Q: What does r²SCAN give for La2AlI3 in P-3m1?
A: The bulk modulus is 16 GPa.

Q: What does r²SCAN give for Al2CaGe2Zn2 in P-6m2, No. 187?
A: The bulk modulus is 63 GPa.

Q: What does r²SCAN give for CuV3Zn in P4/nmm, No. 129?
A: The bulk modulus is 133 GPa.

Q: What does r²SCAN give for B4Co7Zn in Amm2, No. 38?
A: The bulk modulus is 250 GPa.

Q: What does r²SCAN give for B4S7Sr in Pmn2_1, No. 31?
A: The bulk modulus is 71 GPa.

Task: estimate the r²SCAN+rVV10 result for Cs2HfPt3Te6 in R-3m, No. 166.
Answer: bulk modulus 23 GPa

Task: estimate the GGA-PBEsol result for Bi4Ca2Hf3O8Y3 in Amm2, No. 38.
Answer: bulk modulus 80 GPa

Q: What does r²SCAN give for Li5Si3B12 in I-4m2?
A: The bulk modulus is 104 GPa.

Task: estimate the r²SCAN result for CCaN2Nb2 in P-3m1, No. 164.
Answer: bulk modulus 235 GPa

Q: What does r²SCAN give for TiZnAl6 in P4/mmm?
A: The bulk modulus is 100 GPa.

Q: What does r²SCAN give for Hg2InNaTe4 in I-4, No. 82?
A: The bulk modulus is 31 GPa.

Task: estimate the r²SCAN+rVV10 result for B6Be3O15Y2 in Cc, No. 9.
Answer: bulk modulus 159 GPa